When a B atom (bonded to 3 F, and to 3 W of the surface) of intact adsorbed BF3 on pristine tungsten (110) substrate (surface coverage 0.88 nm⁻²) is calculated with r2SCAN on r2SCAN+rVV10 geometries, the Bader atomic charge q(B) in the electronic ground state is 1.66 e, the net Bader charge of the core-ionized boron atom, core-hole charge included is 1.33 e and the gain in QTAIM electron population of the adsorbate due to the core hole (exaggerates the charge transfer) is 0.80.

We ran DFT-r2SCAN on cleavage through a sheet of interstitial B in the (10-10) plane of TaN (space group P-6m2) (WC-type structure, 2.95 B per nm² or 1 per 4 primitive cells of the plane, neutral cell, cut between atomic planes 1.70 Å apart, with N outermost on one side and Ta on the other, with B in the crystal before cleaving) (remark: r2SCAN probably overstates the clean faces' magnetism) and found that its partial charge on boron from Bader analysis is 0.26 e, its closest B-N contact is 1.322 angstrom and its expansion perpendicular to the sheet is 0.29 angstrom.

When an extra B atom in amorphous Ta2N (in one cell, at the most stable site, with nearby atoms Ta 2.30, Ta 2.40, Ta 2.43, Ta 2.43, Ta 2.46, Ta 2.47, Ta 2.48, Ta 2.83 Å away) is calculated with DFT-r2SCAN (remark: a most stable site has a host atom moved to another place, and a lower one may have been missed; a learned potential made the glass), the B net atomic charge (Bader partitioning) is -1.53 e, the approximate partial volume of B is 3.2 Å3 and the maximum host-atom displacement (N atom) is 2.10 angstrom.